Calculated properties

[r2SCAN+rVV10] trigonal Bi2Sn2Se5 [P-3m1]: field gradient Vzz (Bi) = -1.16 ×10²¹ V/m², field gradient's asymmetry (Bi) = 0.00, quadrupole coupling size (Bi) = 11.9 MHz, highest NQR line (Bi) = 1.98 MHz, field gradient Vzz (Sn) = -0.098 ×10²¹ V/m², field gradient's asymmetry (Sn) = 0.00
[r2SCAN shifted to the HSE06 gap] orthorhombic Ba(ClO4)2 [Fddd]: refractive index at long wavelengths = 1.65, electronic permittivity = 2.71, refractive index at 589 nm = 1.66, birefringence at long wavelengths = 0.026, birefringence at 589 nm = 0.028, Abbe number = 74
[r2SCAN meta-GGA] hexagonal Hf3Zr3CoSb2 [P-62m]: energy of formation = -0.60 eV per atom
[r2SCAN meta-GGA] tetragonal CeRu4Sn6 [I-42m]: mean Bader basin volume (Ce) = 21.6 Å³, mean Bader basin volume (Ru) = 19.6 Å³, mean Bader basin volume (Sn) = 22.1 Å³